Computed values

[r²SCAN] Sc4Sb2N (I4/mmm): electric field gradient V_zz at Sb = -3.02 ×10²¹ V/m², Sb-site field-gradient asymmetry parameter = 0.00, magnitude of the Sb quadrupole coupling constant = 39.7 MHz, highest nuclear quadrupole resonance frequency of antimony = 11.9 MHz, electric field gradient V_zz at N = 2.65 ×10²¹ V/m², N-site field-gradient asymmetry parameter = 0.00
[r²SCAN] Mg2Pt2Al (Immm): Pt-5d N(E_F) per eV per Pt atom = 0.15, Al-3p N(E_F) per eV per Al atom = 0.43
[r2SCAN+SOC] C2H13B11KNO (C2/m): valence-band spin splitting = 0.00 meV, valence-band spin-splitting coefficient α = 0.00 eV Å, CB spin splitting = 0.00 meV, coefficient α of the linear-in-k spin splitting in the conduction band = 0.00 eV Å
[r²SCAN] Sr4CaGe3 (I4/mcm): ratio of absorption cross-section to particle volume for a small sphere suspended in water at wavelengths of 400 to 700 nm = 13 μm²/μm³, ratio of absorption cross-section to particle volume for a small sphere suspended in water at wavelengths of 700 to 1350 nm = 3.5 μm²/μm³
[r²SCAN] strontium nitride hydride (Sr2NH) (Fd-3m): average atomic basin volume of strontium from Bader analysis = 20.1 Å3, average atomic basin volume of nitrogen from Bader analysis = 21.7 Å3, average atomic basin volume of hydrogen from Bader analysis = 16.8 Å3
[r²SCAN] NbRhIn (Immm): Nb-4d N(E_F) per eV per Nb atom = 0.71, Rh-4d N(E_F) per eV per Rh atom = 0.26, In-5s N(E_F) per eV per In atom = 0.014, In-5p N(E_F) per eV per In atom = 0.14
[r2SCAN+SOC] C25H35NO4 (P1): SOC-corrected r2SCAN band gap = 3.70 eV
[r²SCAN] Ca5CrN5 (C2/m): average atomic basin volume of calcium from Bader analysis = 15.5 Å3, average atomic basin volume of chromium from Bader analysis = 7.5 Å3, average atomic basin volume of nitrogen from Bader analysis = 19.5 Å3
[r2SCAN+rVV10] Sn3SeS3 (Cmcm): bulk modulus = 45 GPa
[HSE06] C14H13F2N3O2S (P-1): computed lowest direct bandgap = 2.90 eV, computed E_g (with SOC) = 2.85 eV
[r²SCAN] In13Sn3 (Amm2): closest In–Sn contact distance = 3.12 Å, closest Sn–Sn contact distance = 3.13 Å, closest In–In contact distance = 3.15 Å
[r²SCAN] Ba6Ag2AuO (P21/c): Drude plasma frequency = 1.71 eV, rms electron group velocity at E_F = 2.63 ×10⁵ m/s, bulk resistivity × electron mean free path = 47.1 ×10⁻¹⁶ Ω m², lowest free-carrier plasma energy = 1.46 eV, plasma frequency along the direction where it is highest = 1.89 eV, resistivity × MFP along the best axis = 39.4 ×10⁻¹⁶ Ω m²
[r2SCAN+SOC] KNaPbS2 (C2/m): valence-band spin splitting = 0.00 meV, valence-band spin-splitting coefficient α = 0.00 eV Å, CB spin splitting = 0.00 meV, coefficient α of the linear-in-k spin splitting in the conduction band = 0.00 eV Å
[r²SCAN] Ba3Al2N4 (C2/c): average atomic basin volume of barium from Bader analysis = 24.3 Å3, average atomic basin volume of aluminum from Bader analysis = 4.1 Å3, average atomic basin volume of nitrogen from Bader analysis = 19.1 Å3
[r²SCAN] Sc2Ag4In (R-3m): N(E_F) = 0.45 per eV per atom
[r²SCAN] LaCH (C2/m): La-5d N(E_F) per eV per La atom = 0.55, La-4f N(E_F) per eV per La atom = 0.089, C-2p N(E_F) per eV per C atom = 0.22, H-1s N(E_F) per eV per H atom = 0.009